First-principles data

Q: What does r2SCAN+rVV10 give for tetragonal Al2 Be1 Se4 (space group I4̄)?
A: The density ρ is 4.07 g/cm³, the E_hull (compound itself excluded from the hull) is -9 meV/atom and the cohesive energy Ec is 4.16 eV atom⁻¹.

Q: What does r2SCAN give for hexagonal B2 Gd1 Ni3 (space group P6/mmm)?
A: The largest atom-resolved magnetic moment is 7.12 μB, the saturation magnetization is 1.36 T, the magnitude of the spin polarization at the Fermi level is 32 % and the lowest energy among non-FM spin configurations, referenced to FM is 17 meV per magnetic atom.

Task: estimate the PBE result for monoclinic Cs1 F6 Lu1 Pb1 (space group C2/c).
Answer: density ρ 6.08 g/cm³, E_hull (compound itself excluded from the hull) 45 meV/atom and cohesive energy Ec 4.81 eV atom⁻¹

Task: estimate the r2SCAN+rVV10 result for tetragonal N2 Na1 V1 (space group P4/nmm).
Answer: G 49.1 GPa and E 127 GPa

Task: estimate the r2SCAN+U result for rhombohedral Cr1 F6 Na1 Pd1 (space group R3).
Answer: largest atom-resolved magnetic moment 2.41 μB, saturation magnetization 0.00 T and lowest energy among non-FM spin configurations, referenced to FM -8 meV per magnetic atom

Task: estimate the HSE06 result for CsPbAs (space group R3m).
Answer: theoretical bandgap energy 0.75 eV

Task: estimate the r2SCAN result for trigonal Eu1 H6 La1 Na1 (space group P3).
Answer: mass of H₂ liberated in step 1 per unit mass of starting material 0.16 %

Q: What does r2SCAN give for CoSiP (space group Pmn21)?
A: The largest atom-resolved magnetic moment is 0.21 μB, the saturation magnetization is 0.05 T, the magnitude of the spin polarization at the Fermi level is 20 % and the lowest energy among non-FM spin configurations, referenced to FM is 1 meV per magnetic atom.

Task: estimate the r2SCAN+U result for monoclinic Cu1 Fe4 Ni1 O8 (space group C2/m).
Answer: largest atom-resolved magnetic moment 3.95 μB, saturation magnetization 0.24 T and lowest energy among non-FM spin configurations, referenced to FM -196 meV per magnetic atom

Q: What does HSE06 give for rhombohedral Si1 Te2 Th2 (space group R3̄m)?
A: The theoretical lowest direct bandgap is 0.41 eV.

Q: What does PBE give for cubic Gd6 In1 Sn1 (space group Fm3̄m)?
A: The formation energy from the elements is -0.39 eV atom⁻¹.

Task: estimate the PBEsol result for rhombohedral Al2 C3 N3 O3 Re1 (space group R3).
Answer: formation energy from the elements -0.64 eV atom⁻¹